Calculated properties

## a single Ru adatom on Cu(110) under 1.5% of biaxial tension
r²SCAN+rVV10 results
closest Cu separation at the diffusion saddle point (lowest-barrier hop): 2.38 Å
transition-state height above the clean surface's topmost atom, for the lowest-barrier hop: 1.12 Å
q_Bader at the saddle point of the easiest hop: -0.03 e
abs(ms) of the adatom from Hirshfeld partitioning, saddle point of the lowest-barrier hop: 2.24 Bohr magnetons